First-principles data

| compound | case | theory | remark | E_ads − E_ads(clean surface), positive if weaker [eV] |
|---|---|---|---|---|
| NO adsorbed on Ru(0001) precovered with 1.3 cod per nm² | 1.59 nm² cell, cod: 1,5-cyclooctadiene | RPBE//rev-vdW-DF2 | the same calculation in rev-vdW-DF2 missed its lab check on clean surfaces; the clean surface's cell may differ in width | -0.11 |
| H atom adsorbed on the mixed Al/Sc-terminated Al3Sc(111) surface with 10.3 H/nm² preadsorbed | 2.03 nm² cell | r2SCAN+rVV10//rev-vdW-DF2 | the same calculation in rev-vdW-DF2 missed its lab check on clean surfaces; the clean surface's cell may differ in width | 0.43 |
| SiH2I2 at the Si-terminated (111) surface of CoSi2 precovered by 3.4 acac per nm² | 1.49 nm² cell, acac: acetylacetonate | rev-vdW-DF2 | this method missed its lab check on clean surfaces; the surface itself rearranges; the layer rearranges into a lower form than its reference; the layer has a lower arrangement that the search missed; the clean surface's cell may differ in width | 0.22 |
| Ta(CH3)3Cl2 adsorbed on the CH3-precovered Si-terminated TaSi2(10-12) surface (6.5 CH3/nm²) | 1.53 nm² cell | r2SCAN+rVV10//rev-vdW-DF2 | the same calculation in rev-vdW-DF2 missed its lab check on clean surfaces; the surface itself rearranges; it binds differently on the clean surface | 0.68 |
| AlI3 adsorbed on Al/Rh-terminated RhAl(110) precovered with 4.9 I per nm² | 1.01 nm² cell | rev-vdW-DF2 | this method missed its lab check on clean surfaces; an adsorbed state may be short-lived; it may split as it lands; the clean surface was searched harder than the layer | 2.43 |
| (CH3)2NNH2 adsorbed on Ir(111) precovered with 7.8 NH per nm² | 1.03 nm² cell | optB88-vdW//rev-vdW-DF2 | the same calculation in rev-vdW-DF2 missed its lab check on clean surfaces; the layer has a lower arrangement that the search missed; it binds differently on the clean surface | 0.97 |
| atomic O adsorbed on Mo(110) precovered with 1.1 PhMe per nm² | 1.75 nm² cell | rev-vdW-DF2 | this method missed its lab check on clean surfaces; the clean surface's cell may differ in width | -0.01 |
| CH3O on Rh(111) with 2.5 Me-amd nm⁻² preadsorbed | 1.57 nm² cell, Me-amd: N,N'-dimethylacetamidinate | optB88-vdW//rev-vdW-DF2 | the same calculation in rev-vdW-DF2 missed its lab check on clean surfaces; the clean surface's cell may differ in width | 0.04 |